Formula	Space group	Case	Functional	Surface energy σ [J m⁻²]
Ba2CaCu2HgO6	P4/mmm	(101) surface, ending in CuO over Ba	DFT (r2SCAN)	0.8